Computed values

Dy2Mg2NiCuBi4 (10-14) (space group R3m), no spin by r2SCAN+rVV10 => surface formation energy 1.02 J/m^2
NbMo3O11 (space group R3m) by r²SCAN => ΔHf -2.25 eV per atom
Sr15Ti16SnO48 (space group R3) by HSE06 => volume 11.9 A^3/atom
CsK3Sn2Cl8 (space group P1) by r2SCAN+rVV10 => density ρ 3.03 g/cm³, energy relative to competing phases 13 meV atom⁻¹
Zr5N2 (space group C2/c) by r²SCAN => magnetic moment per atom 0.00 Bohr magnetons per atom
TaMo4ReS12 (space group P-6) by r2SCAN+rVV10 => magnetic moment per atom 0.00 Bohr magnetons per atom
K2Sc6Te9 (0001) (space group P-62m) by GGA-PBEsol => E_vac − EF 1.24 eV
Sr3MnFeO6 (space group Cmcm) by r2SCAN+U => maximum local magnetic moment 3.74 μ_B, magnetic polarization J 0.00 T, FM stabilisation energy against the most favourable competing order -31 meV per magnetic atom
Be4Sb2Te3 (space group P-4m2) by r²SCAN => modulus of rigidity 35 GPa, Young's modulus (Y) 86 GPa
TaWMn2 (space group Fm-3m) by GGA-PBEsol => density ρ 14.69 g/cm³, energy relative to competing phases 123 meV atom⁻¹, DOS at the Fermi level 0.84 per eV per atom
chalcopyrite-ordered InGaAs2 by r²SCAN => modulus of rigidity 37 GPa, Young's modulus (Y) 93 GPa
Rb3K3Sn2O3I4 (space group P-3m1), Te substitutional on I by r2SCAN+rVV10, against HSE06's band edges => dopant acceptor ionisation energy from the valence-band edge 1.09 eV, deepest defect level measured from the nearest band edge 1.09 eV
Cs2Cu2SnSe2S2 (space group C2/m) by r2SCAN+rVV10 => modulus of rigidity 17 GPa, Young's modulus (Y) 44 GPa
Sr8Al12AsO24I (space group P-43m) by r²SCAN => magnetic moment per atom 0.00 Bohr magnetons per atom
K9Hg5TlTe5 (space group I-4) by r2SCAN+rVV10 => calculated energy gap 1.75 eV
Cu4S3 (space group P-3m1) by r²SCAN => B0 93 GPa